{"compound": "Mg2CdZnS4", "space_group": "I-42m, #121", "system": "indium incorporated on the cadmium sublattice", "method": "r2SCAN with HSE06 band edges", "remark": "further charges may be stable", "unpaired electrons (charge +1)": 0.00, "unpaired electrons (charge 0)": 1}
{"compound": "Be2GeSiAs4", "space_group": "I-4, #82", "system": "cerium incorporated on the germanium sublattice", "method": "r2SCAN with HSE06 band edges", "unpaired electrons (charge 0)": 0.00, "unpaired electrons (charge -1)": 1}
{"compound": "β-Ga2O3", "system": "oxygen interstitial", "method": "r2SCAN with HSE06 band edges", "remark": "further charges may be stable", "unpaired electrons (charge +3)": 1, "unpaired electrons (charge +1)": 1, "unpaired electrons (charge 0)": 0.00, "unpaired electrons (charge -1)": 1, "unpaired electrons (charge -2)": 0.00}
{"compound": "GdFeO3-type BaZrS3", "system": "zirconium interstitial", "method": "r2SCAN+rVV10 with HSE06 band edges", "remark": "further charges may be stable", "unpaired electrons (charge +4)": 0.00, "unpaired electrons (charge +3)": 1}
{"compound": "Al4SbAs3", "space_group": "P-43m, #215", "system": "magnesium incorporated on the aluminum sublattice", "method": "r2SCAN+rVV10 with HSE06 band edges", "remark": "further charges may be stable", "unpaired electrons (charge 0)": 1, "unpaired electrons (charge -1)": 0.00}
{"compound": "half-Heusler DyPtSb", "system": "antimony vacancy", "method": "r2SCAN with HSE06 band edges", "remark": "further charges may be stable", "unpaired electrons (charge +1)": 0.00, "unpaired electrons (charge 0)": 1}
{"compound": "SrSi7N10", "space_group": "Pc", "system": "interstitial Si", "method": "r2SCAN with HSE06 band edges", "unpaired electrons (charge +4)": 0.00, "unpaired electrons (charge +3)": 1, "unpaired electrons (charge +2)": 0.00, "unpaired electrons (charge +1)": 1, "unpaired electrons (charge 0)": 0.00, "unpaired electrons (charge -2)": 0.00}
{"compound": "Sm(IO3)3", "space_group": "P2_1/c, #14", "system": "sulfur incorporated on the oxygen sublattice, atomic position 4e: 0.36, 0.66, 0.05", "method": "r2SCAN with HSE06 band edges", "remark": "further charges may be stable", "unpaired electrons (charge +4)": 0.00, "unpaired electrons (charge +3)": 1, "unpaired electrons (charge +2)": 0.00, "unpaired electrons (charge +1)": 1, "unpaired electrons (charge 0)": 0.00}
{"compound": "K2SrP4O12", "space_group": "I-4, #82", "system": "potassium interstitial", "method": "r2SCAN with HSE06 band edges", "remark": "further charges may be stable", "unpaired electrons (charge +1)": 0.00, "unpaired electrons (charge 0)": 1}
{"compound": "Bi4Ta2O11", "space_group": "P-1, #2", "system": "titanium incorporated on the tantalum sublattice, Wyckoff 2i, at 0.42 0.7 0.69 in direct coordinates", "method": "r2SCAN with HSE06 band edges", "unpaired electrons (charge -1)": 0.00, "unpaired electrons (charge -2)": 1}
{"compound": "PtP2O6", "space_group": "Pmna", "system": "N on O's site, site 4g at 0.25 0.35 0.25", "method": "r2SCAN with HSE06 band edges", "remark": "further charges may be stable", "unpaired electrons (charge 0)": 1, "unpaired electrons (charge -1)": 0.00}
{"compound": "SrMgB2O5", "space_group": "P2_1/c, #14", "system": "lithium incorporated on the magnesium sublattice", "method": "r2SCAN with HSE06 band edges", "remark": "further charges may be stable", "unpaired electrons (charge 0)": 1, "unpaired electrons (charge -1)": 0.00}